When Rb2Ba2BiSb (P-4m2) is calculated with PBEsol, the formation enthalpy is -0.67 eV per atom.